Task: estimate the r²SCAN result for a Zn atom (bonded to 3 O; 3.21 Å from the defect) at an O vacancy holding one H (charge -1; as H on metal; the missing O was bonded to 1 In and 2 Ga; nearest metals Ga at 1.6 Å, Ga at 1.8 Å, In at 2.3 Å, Zn at 3.2 Å and Zn at 3.2 Å) in amorphous InGaZnO4 of low density (4.75 g/cm³) (remark: such values missed their lab check; a learned potential made the glass; metals trap two of the electrons, and in HSE06 such forms are almost never as stable as charge +1).
Answer: ⁶⁷Zn quadrupolar coupling constant C_Q 51.0 MHz and asymmetry parameter of the nuclear quadrupole interaction 0.39